Crystal, Space group, System, Functional, Remark, Result
monoclinic ZrO2, #14, "N interstitial, defect charge +3, C1 point symmetry", HSE06 at r2SCAN's lattice, -, average N–O bond length over 2 bonds to the defect N 1.248 angstrom
monoclinic HfO2, P21/c, "Zr on Hf's site next to interstitial N, charge +1, C1 symmetry", HSE06 at r2SCAN's lattice, -, average N–O bond length over 2 bonds to the defect N 1.452 angstrom
InGaZnO4, P2/m, "interstitial N, Ga and Zn ordered in rows, charge +3, C1 symmetry", DFT-r2SCAN, further local modes may be missing, average N–O bond length over 2 bonds to the defect N 1.265 angstrom; total spin moment m_spin 0 μ_B